Computed values

We ran rigid-ion Morse (force field) on Ba2SrTi3O9 (Amm2) (-1.6% biaxial strain in the (001) plane) (remark: doubtful) and found that its strain energy is 7.222 meV/atom and its half-trace of the in-plane stress tensor (compression negative) is -5.902 GPa.
When MnPO4 (Cmcm) (-2% biaxial strain in the (001) plane) is calculated with SevenNet-0 (machine-learned potential), the strain energy is 5.220 meV/atom and the half-trace of the in-plane stress tensor (compression negative) is -3.786 GPa.
We ran MEAM (force field) on MnCo3 (R-3m) (-1% biaxial strain in the (0001) plane) and found that its strain energy is 2.818 meV/atom and its half-trace of the in-plane stress tensor (compression negative) is -4.093 GPa.
When ordered MoSe1.75Te0.25 (Cm) (+1% uniaxial strain along [001]) is calculated with PET-OMat-S+D3(BJ) (machine-learned potential), the strain energy is 1.001 meV/atom and the axial stress under uniaxial loading (tensile positive) is 1.508 GPa.
We ran SevenNet-0 (machine-learned potential) on Ce3Tl (Pm-3m) (+2% biaxial strain in the (001) plane) and found that its strain energy is 3.318 meV/atom and its half-trace of the in-plane stress tensor (compression negative) is 0.836 GPa.
We ran PET-OMat-S (machine-learned potential) on Ru2Co2Zn2SiGe (P-4m2) (+4.5% shear strain between [100] and [001]) and found that its strain energy is 6.257 meV/atom and its shearing stress is 3.567 GPa.
We ran CHGNet 0.3.0+D3(BJ) (machine-learned potential) on β-GeBr4 (+4.5% biaxial strain in the (001) plane) and found that its strain energy is 3.679 meV/atom and its half-trace of the in-plane stress tensor (compression negative) is 0.329 GPa.
We ran PBE+D3(BJ) on In6AlAs4Sb3 (Imm2) (-0.5% biaxial strain in the (001) plane) and found that its strain energy is 0.320 meV/atom and its half-trace of the in-plane stress tensor (compression negative) is -0.337 GPa.
We ran GGA-PBEsol on Pt2NCl (P-4m2) (-0.8% biaxial strain in the (001) plane) and found that its strain energy is 1.015 meV/atom and its half-trace of the in-plane stress tensor (compression negative) is -1.267 GPa.
We ran EAM (force field) on Ni2AgCu3 (Pm) (+2.4% biaxial strain in the (001) plane) and found that its strain energy is 6.958 meV/atom and its half-trace of the in-plane stress tensor (compression negative) is 3.453 GPa.
When spinel MgGa2O4 (-3% biaxial strain in the (001) plane, other dimensions held) is calculated with GFN1-xTB (tight binding), the strain energy is 14.80 meV/atom and the half-trace of the in-plane stress tensor (compression negative) is -7.699 GPa.
When a 2D slab of ZrPtSe3Te (+2% biaxial strain in its plane) is calculated with GGA-PBEsol, the strain energy is 6.073 meV/atom and the mean in-plane 2D stress (positive = tensile) is 1.364 N/m.
We ran GGA-PBEsol on Ba2SnTiO6 (Fm-3m) (-2% uniaxial strain along [110]) and found that its strain energy is 4.662 meV/atom and its axial stress under uniaxial loading (tensile positive) is -5.451 GPa.
We ran PET-OMat-S (machine-learned potential) on K2As2SnS6 (P-3) (+0.75% uniaxial strain along [11-20]) and found that its strain energy is 0.248 meV/atom and its axial stress under uniaxial loading (tensile positive) is 0.400 GPa.
We ran MACE-MPA-0 (machine-learned potential) on Tl3ClBr2 (P-6m2) (+3.38% shear strain between [0001] and [1-100]) and found that its strain energy is 1.200 meV/atom and its shearing stress is 0.296 GPa.
When Ag6ZnSn (Pmm2) (-1.2% biaxial strain in the (100) plane) is calculated with GGA-PBEsol (remark: doubtful), the strain energy is 2.660 meV/atom.